Calculated properties

We ran DD-PBE0 on HSE06 geometries on $\mathrm{Ti_{Hf}}$–$\mathrm{C_{O}}$ in monoclinic HfO$_{2}$ (P2$_{1}$/c, monoclinic) (charge -1, spin 1/2, on the O site with 4 Hf at a mean 2.20 Å, about C1 symmetry, nucleus: Hf with 6 O at 2.03 to 2.26 Å and 1 C at 2.34 Å, 2.34 Å from the atom with the most spin) (remark: hardly checked against measurements for such a metal; this charge is never the stable one; the isotropic part lacks core polarization) and found that its isotropic ¹⁷⁷Hf hyperfine coupling a is 102 MHz and its axial ¹⁷⁷Hf hyperfine coupling b (A∥ = a + 2b) is 13.8 MHz.